r2SCAN+rVV10 run on FrCuUSe3 (No. 63) finished: magnetic moment per atom = 0.3 μB per atom